## CaMgSn2O6 (R3)
DFT (r2SCAN) results
energy of mixing ΔE_mix (reference states: CaSnO3 and MgSnO3, both in space group R-3): 15.53 meV atom⁻¹